DFT results

Q: What does derived from G₀W₀@r2SCAN (with r2SCAN's spin-orbit coupling added) give for cubic PtTl2Cl6 (Fm-3m)?
A: The computed absolute difference between the G0W0+SOC band gap and 1.7 eV is 1.79 eV.

Task: estimate the derived from G₀W₀@r2SCAN (with r2SCAN's spin-orbit coupling added) result for orthorhombic SnCdAsP (I212121).
Answer: computed absolute difference between the G0W0+SOC band gap and 1.7 eV 1.07 eV

Task: estimate the derived from G₀W₀@r2SCAN (with r2SCAN's spin-orbit coupling added) result for tetragonal Sn2CdMgP4 (I-4).
Answer: computed absolute difference between the G0W0+SOC band gap and 1.7 eV 0.02 eV

Q: What does derived from G₀W₀@r2SCAN (with r2SCAN's spin-orbit coupling added) give for hexagonal SnKSb (P63mc)?
A: The computed absolute difference between the G0W0+SOC band gap and 1.7 eV is 0.85 eV.